DFT results

ordered In0.375Ga0.25Al0.375N in P3m1 (uniaxial strain ∥ [11-20]: +1.2%) was studied in PBE, where its strain energy per atom equals 1.184 meV/atom and its σ_uniaxial (tensile > 0) equals 2.514 GPa.